Calculated properties

compound, functional, remark, formation energy (against Al(s)) [eV]
Al* on Mo(110), optB88-vdW//rev-vdW-DF2, the same calculation in rev-vdW-DF2 missed its lab check, -0.60